PBEsol run on Ir3RhCo4 (R3m, rhombohedral) finished: density of states N(E) averaged over approximately E_F ± 0.2 eV = 1.179 states/eV per atom, spin polarization ratio near the Fermi energy = -32.19 %, maximum local spin moment = 1.772 μB
r2SCAN run on Sc2GaSn3, (001) film, about 8 Å thick (on the ordered crystal's own axes), with Al for the outermost Sn (remark: doubtful) finished: density of states N(E) averaged over approximately E_F ± 0.2 eV = 0.964 states/eV per atom